Compound  Space group  System  Theory  Remark  Result
InGaV2O8  P-1, #2  2/2 superlattice  GGA-PBEsol  doubtful  harmonic mean of the directional hole effective masses 5.614 m_0
Nb6TlIn  P-4m2, #115  2/2 superlattice  r²SCAN  -  DOS near E_F (about ±0.4 eV) 1.223 states/eV per atom